Calculated properties

compound & space group & system & method & remark & result \\
\hline
pristine (001) facet of m-HfO₂ & - & Si atom (bonded to 3 H and N, and to O and Hf of the surface) of intact adsorbed trisilylamine, coverage 0.95 per nm² & HSE06 ΔSCF on r²SCAN+rVV10 geometries & not checked against measurements; the surface is metastable, as it has a lower form; at best metastable, as a reacted form is lower; a bond of the surface opens & Si 2p3/2 binding energy shift relative to Si bonded to 3 H and N in gas-phase SiH₃(NSi₂H₆) 0.22 eV \\
hydrogen interstitial defect in a-In-Zn-O, In/Zn = 1/2 & - & 156-atom sample no. 6 & HISS + transition-state theory with r²SCAN prefactors & a learned potential made the glass; the activation energy is too high, to judge by measurements & log₁₀(D / cm² s⁻¹) in charge state +1 at 100 °C -17.4; log₁₀(D / cm² s⁻¹) in charge state +1 at 200 °C -13.8; log₁₀(D / cm² s⁻¹) in charge state +1 at 300 °C -11.5; log₁₀(D / cm² s⁻¹) in charge state +1 at 400 °C -9.8 \\
wurtzite aluminium nitride & P6₃mc & N–N defect pair (Nᵢ–Nᵢ), charge -1, spin 1/2, about C1 symmetry, nucleus: N with 4 Al at 1.84 to 2.00 Å, 2.32 Å from the atom with the most spin & r²SCAN on HSE06 geometries & - & ¹⁴N nuclear quadrupole coupling constant 0.58 MHz; spin density integrated over the atom's Voronoi cell 0.106 electrons \\
In-Ga-Zn oxide (amorphous, 4:1:1 metal atomic ratio) & - & In atom (bonded to 4 O; to 5 O without the defect; 3.77 Å from the defect) at an O vacancy with one H 3.2 Å away (charge -1; as H on metal; the missing O was bonded to 2 In, 1 Ga and 1 Zn; the metals nearest to the vacant site are Ga at 1.5 Å, In at 1.9 Å, In at 2.1 Å, Ga at 3.7 Å and In at 3.8 Å) & LAK on r²SCAN geometries & such values missed their lab check, which had only other elements; a learned potential made the glass; it may ionize in a larger cell; metals trap two of the electrons, and in HSE06 such forms are almost never as stable as charge +1; includes a lasting rearrangement of the glass & C_Q(¹¹⁵In) -422 MHz \\
Ir(CH₂CHCH₂)(CO)₃ adsorbed on Ir(111) with a precoverage of 5.6 CO nm⁻² & - & 1.61 nm² cell & rev-vdW-DF2 & a bond is so stretched that an adsorbate may be little more than its pieces; a ligand is bound by another atom than usual; an adsorbed state may be short-lived & shortest Ir_ads–Ir_surf distance 2.70 Å; minimum adsorbate–surface C–Ir distance 1.96 Å; longest Ir-C bond length in the adsorbate 2.26 Å; longest C–C bond in the adsorbed species 1.43 Å; longest C-O bond length in the adsorbate 1.24 Å \\
zinc-blende aluminium arsenide & F4̄3m & O–O defect pair (O_As–O_As), charge +2, C2v symmetry, local vibrational mode: the 7th highest of 10 found about its light atoms, in a phonon gap & r²SCAN & further local modes may be missing & mode kinetic energy fraction on the second of the defect's two O atoms 0.23; kinetic energy distribution (KED) fraction for one of the two O atoms in the defect 0.22; squared amplitude of the normalized mass-weighted eigenvector on an As atom close to the defect 0.08; proportion of the vibrational mode's kinetic energy carried by an Al neighbour 1.94 Å away from the O of the defect (greatest share of 4 such neighbours) 0.08; fraction of the mode's kinetic energy on an Al atom 1.94 Å from the defect's O (2nd largest fraction among 4 such atoms) 0.07; proportion of the vibrational mode's kinetic energy carried by an Al neighbour 1.94 Å away from the O of the defect (3rd greatest share of 4 such neighbours) 0.07 \\
In-Ga-Zn oxide (amorphous, 3:2:1 metal atomic ratio) & - & O atom (bonded to 1 In and 2 Ga; 3.84 Å from the defect) at an O vacancy holding one H (charge -1; as H on metal; the missing O was bonded to 1 In, 1 Ga and 1 Zn; nearest metals In at 1.7 Å, Ga at 1.8 Å, Ga at 2.7 Å, Ga at 3.1 Å and In at 3.7 Å) & r²SCAN & not checked against measurements; a learned potential made the glass; metals trap two of the electrons, and in HSE06 such forms are almost never as stable as charge +1; includes a lasting rearrangement of the glass; without the cell's charged background, about 0.2 eV higher per unit of positive charge; with the core hole its sign may differ & initial-state contribution to the O 1s binding energy shift from the average over O atoms in the defect-free film 0.22 eV; initial-state O 1s core-level shift (CLS) from the same atom's binding energy in the pristine structure 0.03 eV \\
amorphous indium-zinc oxide (2:1 In:Zn) & - & In atom (bonded to 5 O; 3.29 Å from the defect) at interstitial H (charge -1; as H on metal; nearest metals Zn at 1.6 Å, Zn at 2.4 Å, In at 2.7 Å, In at 3.3 Å and In at 3.4 Å) & LAK on r²SCAN geometries & such values missed their lab check, which had only other elements; a learned potential made the glass; usually not the lowest form at this charge & C_Q(¹¹⁵In) 200 MHz \\
MgO (magnesium monoxide) & Fm3̄m & F–vacancy defect pair (F_O–V_Mg), charge +2, spin 3/2, about C2v symmetry, nucleus: F with 5 Mg at 2.09 to 2.18 Å, part of the defect, 3.05 Å from the atom with the most spin & PBEsol on HSE06 geometries & HSE06, which gave the structure, may spread the hole too far; in a test radical the isotropic part was over 25% off the all-electron value & ¹⁹F isotropic hyperfine interaction A_iso -3.52 MHz; ¹⁹F dipolar hyperfine coupling T (A∥ = A_iso + 2T) -0.99 MHz \\
N vacancy near the interface of SiO2 on Si3N4 (model 2) & - & 6.3 Å into the amorphous Si3N4 from interface 2, at a site bonded to 3 Si & TASK & one site in one model; a metastable level in HSE06; the glass itself may hold the carrier; the defect moves or rebonds away from this site; not converged with the cell's size; the same calculation in HSE06 missed its lab check & -2/-3 trap level above the valence band edge of amorphous Si₃N₄ 3.81 eV \\
wurtzite gallium mononitride & P6₃mc & Cd–Mg defect pair (Cd_Ga–Mg_Ga), charge -1, spin 1/2, about Cs symmetry, nucleus: N with 2 Ga at 1.91 Å, 1 Mg at 2.05 Å and 1 Cd at 2.25 Å, with the most spin & HSE & - & ¹⁴N A-tensor eigenvalue of smallest magnitude -11.1 MHz; intermediate-magnitude principal value of the ¹⁴N hyperfine tensor -11.2 MHz; largest-magnitude principal component of the nitrogen-14 hyperfine interaction 81.2 MHz; core-polarization contribution to the ¹⁴N isotropic hyperfine coupling constant -31.2 MHz \\
C-type yttrium sesquioxide & - & Ga–vacancy defect pair (Ga_Y–V_Y), in the lowest form on its migration path & r²SCAN & a rival form or path lies close; an unsure charge correction; not checked against measurements & relaxation volume (charge state -3, electron reservoir at the VBM) 6.8 Å^3; ΔV_rel (q = -3, EF = EC) -6.3 Å^3 \\
Mo(110), with half a layer of O in threefold hollows (2×1) & - & N atom (in C4H10N; bonded to 2 C, and to 2 Mo of the surface) of reacted Hf(NEt2)4 (split into C12H30HfN3 (on O) and C4H10N (on Mo)), coverage 0.55 per nm² & r²SCAN on r²SCAN+rVV10 geometries & other products may be lower & atoms-in-molecules (AIM) charge on N in the ground state -1.18 e; N Bader charge (core-hole state, incl. hole charge) -1.17 e; Bader electrons gained by the adsorbate upon core-hole creation (overestimates the charge transfer) 0.62 \\
ZnS (zinc monosulfide) & F4̄3m & beryllium replacing zinc at the intrinsic stacking fault on the (111) plane, charge 0 & PBEsol on r²SCAN geometries & not checked against measurements & segregation energy at the site closest to the fault plane (negative = bound) 0.016 eV; minimum segregation energy among sites near the fault, negative if attractive -0.001 eV \\
diffusion of the pair of substitutional Si and a vacancy on Ni sites along the Σ9 (221)[1-10] symmetric tilt grain boundary in CsCl-type NiAl & - & - & RPBE & not checked against measurements; a path might leave an antisite behind; the defect's lowest form includes an antisite, and might come apart; a lower path may exist & excess migration barrier over bulk for the easiest direction -0.06 eV; migration barrier in the easiest direction minus the bulk's, plus the segregation energy -1.70 eV \\
pristine (111) facet of Pd & - & ordered monolayer of the amine C8H19N (R-NH2 → RNH2*, R = octyl), 5.09 molecules per nm², 1 per cell & optB88-vdW on rev-vdW-DF2 geometries & not checked against measurements; r2SCAN+rVV10's magnetism here may be an artefact & monolayer formation energy per molecule from the uncoated substrate and the vapor (negative values favorable) -1.66 eV \\
TiAl₃ (titanium trialuminide) & I4/mmm & P bound to the Ti vacancy, P next to 3 Ti and 9 Al, one Al atom moved from its own site to a site of Ti, including the vacancy's formation, P taken from P2 gas, removed Ti referred to the pure element & r²SCAN & not checked against measurements & heat of solution without zero-point correction 0.99 eV; dissolution energy including zero-point vibrational energy 1.01 eV \\
shorted MIM capacitor with a wurtzite AlN(0001) dielectric and Al(111) electrodes & - & 8 cation planes thick, fcc Al strained to fit the film, abrupt single-domain model, polarized from bottom to top, with one N vacancy in the layer of cation plane 2 from the bottom, one per 58 Å², neutral cell, planes counted from the interface that the polarization points away from & r²SCAN+rVV10 & not checked against measurements; an electrode reconstructed & local density of states at the Fermi energy in cation plane 1 0.0042 per eV per cation; local density of states at the Fermi energy in cation plane 2 0.0012 per eV per cation; local density of states at the Fermi energy in cation plane 3 9.5e-05 per eV per cation; local density of states at the Fermi energy in cation plane 4 1.3e-05 per eV per cation; local density of states at the Fermi energy in cation plane 5 3.9e-05 per eV per cation; local density of states at the Fermi energy in cation plane 6 0.00033 per eV per cation \\
SiGe (space group F-43m) doped with Mg to 1.5×10²¹ cm⁻³ (6.25% substitution of Si) & - & ordered alloy, periodic array of neutral dopants, at the undoped r2SCAN lattice, no spin-orbit coupling & LAK on r²SCAN geometries & the same calculation in HSE06 missed its lab check & calculated change in Eg on adding as many holes to the undoped host in jellium 0.059 eV; m*_opt (undoped host + jellium, same hole concentration) 0.410 m0; unscreened plasma frequency ħω_p (undoped host, same hole density, compensating jellium) 3.14 eV \\
H* on Ru(101̄5) at an acac* precoverage of 2.4 nm⁻² & - & 1.69 nm² cell, acac: acetylacetonate & optB88-vdW//rev-vdW-DF2 & the same calculation in rev-vdW-DF2 missed its lab check on clean surfaces & E_form (ref. H₂(g)) -0.49 eV \\
TiAl & P4/mmm & L10 structure, in shear on (111) along [11-2], other stresses relaxed & r²SCAN & run without spin, though a magnetic state lies lower at the highest stress; past the first instability in r2SCAN & interatomic distance of the Ti-Ti neighbours stretched most by the load at 14% strain in shear 2.997 Å; interatomic distance of the Ti-Ti neighbours stretched most by the load at 17.5% strain in shear 3.048 Å; interatomic distance of the Ti-Ti neighbours stretched most by the load at 21% strain in shear 3.099 Å; interatomic distance of the Ti-Ti neighbours stretched most by the load at 22.8% strain in shear 3.124 Å; interatomic distance of the Ti-Ti neighbours stretched most by the load at 24.5% strain in shear 3.147 Å \\
hexagonal wurtzite Al₀.₇₅Y₀.₂₅N(0001) slab between the Ta-terminated (111) surfaces of two TaC electrodes shorted together & - & 8 cation planes thick, ordered alloy with zigzag chains of the rarer cation, rock-salt TaC strained to fit the film, abrupt single-domain model & RPBE on r²SCAN+rVV10 geometries & the same calculation in HSE06 missed its lab check; the electrode is strained by up to 6.2% & electron SBH at the interface on the tail side of the polarization vector 0.70 eV; electron SBH at the interface on the head side of the polarization vector 0.97 eV; hole barrier Φh at the interface with negative bound polarization charge 2.16 eV; p-type Schottky barrier with polarisation pointing towards the interface 1.89 eV \\
amorphous InGaZnO4 of low density (5.24 g/cm³) & - & O atom (bonded to 1 In and 2 Ga; 2.87 Å from the defect) at an O vacancy (charge 0; the missing O was bonded to 2 Ga and 1 Zn; nearest metals Ga at 1.3 Å, Ga at 1.5 Å, Zn at 3.1 Å, Ga at 3.9 Å and In at 3.9 Å) & HSE06 on r²SCAN geometries & such values missed their lab check; a learned potential made the glass & ¹⁷O C_Q 5.34 MHz \\
amorphous gallium-zinc oxide (1:5 Ga:Zn) & - & Ga atom (bonded to 4 O at 1.83 to 1.89 Å), defect-free, quenched sample 7 & HSE06 on r²SCAN geometries & such values missed their lab check; a learned potential made the glass & C_Q(⁷¹Ga) -13.3 MHz \\
m-zirconium(IV) oxide & - & Al–Al defect pair (Al_Zr–Al_Zr), charge -1, spin 1/2, about C1 symmetry, nucleus: Al with 6 O at 1.88 to 2.01 Å, part of the defect, 1.92 Å from the atom with the most spin & DD-PBE0 on HSE06 geometries & this charge is never the stable one & ²⁷Al quadrupolar coupling constant 3.50 MHz; spin density integrated over the atom's Voronoi cell -0.007 electrons \\
Pb₂ZrTiO₆ (lead zirconate titanate 50/50) & R3m & Co incorporated on the Ti sublattice & r²SCAN & - & Q_Bader(Co), q = +4 1.77 e; Q_Bader(Co), q = +1 1.77 e; Q_Bader(Co), q = 0 1.70 e; Q_Bader(Co), q = -1 1.52 e; Q_Bader(Co), q = -2 1.38 e \\
solid Bi(C3H5O)3 (C3H5O has SMILES C=CC[O-]) & - & molecules joined by long bonds, space group P-1, 8 formula units per primitive cell, an ordered model of a disordered crystal & rev-vdW-DF2 & - & mean bond length ⟨d(Bi–O)⟩ 2.209 Å; shortest intermolecular carbon–hydrogen contact distance 2.52 Å; nearest O–O distance between neighbouring molecules 2.56 Å; shortest intermolecular oxygen–hydrogen contact distance 2.30 Å; shortest intermolecular bismuth–oxygen contact distance 2.45 Å \\
MoP (molybdenum monophosphide) & P6̄m2 & freestanding 3.02 nm thick membrane with (0001) surface orientation, made, 19 atomic layers, both faces Mo-terminated, with 5.5 O atoms/nm² adsorbed in an ordered layer on the top face, 300 K, current along [11-20], by projection on atomic spheres & r²SCAN & - & fraction of the ballistic conductance carried by layer 18 from the top (P) 0.4 %; fraction of the ballistic conductance carried by layer 19 from the top (Mo) 11.1 % \\
Si diffusion along the coincidence interface of Ir(111) with Si-terminated 3C-SiC(111) & - & matched at 4:3 surface cells, rotated by 30°, SiC strained by 1.9% and 1.9% & RPBE & the same calculation in r2SCAN missed its lab check; an idealized interface & energy of substitutional Si above the most favourable Si configuration there 0.00 eV; energy of the Si_Ir–v_Ir pair above the most favourable Si configuration there 1.08 eV; Si interstitial(cy) energy relative to the Si ground-state configuration there 2.39 eV \\
slab model of the tetragonal Hf₀.₅Zr₀.₅O₂ (112) surface (P42/nmc, free-standing, 8 cation layers) & - & indexed on a 3.6 × 3.6 × 5.2 Å cell, Hf and Zr in alternate planes, at -1.5% biaxial strain, bare & HSE06 on r²SCAN+rVV10 geometries & not checked against measurements; the k-mesh can miss a band edge & average ionization potential of the two surfaces 7.01 eV; electron affinity E_vac − EC (avg. of both sides) 2.12 eV \\
gas-phase ligand exchange Ru(EtCp)(dmpd) + AlCl3 → Ru(dmpd)Cl + Al(EtCp)Cl2 & - & dmpd: 2,4-dimethylpentadienyl & transition-state theory with Eckart tunneling on PW6B95-D3(BJ)//ωB97X-D3(BJ) & not checked against measurements; in ωB97M-V at 300 °C it's limited by the products' separation, so only an upper bound; a lower saddle may exist; the pair may be trapped as a complex & log₁₀ of the second-order rate constant (cm³ molecule⁻¹ s⁻¹) in the infinite-pressure limit at 100 °C -33.5; log₁₀ of the second-order rate constant (cm³ molecule⁻¹ s⁻¹) in the infinite-pressure limit at 200 °C -28.0; log₁₀ of the second-order rate constant (cm³ molecule⁻¹ s⁻¹) in the infinite-pressure limit at 300 °C -24.5; log₁₀ of the second-order rate constant (cm³ molecule⁻¹ s⁻¹) in the infinite-pressure limit at 400 °C -22.0 \\
SiH₂I₂(ads) → SiH₂I(ads) + I(ads) on Si-terminated Mo₅Si₃(110) & - & - & optB88-vdW//rev-vdW-DF2 & not checked against measurements & energy of reaction with all species adsorbed separately -0.92 eV \\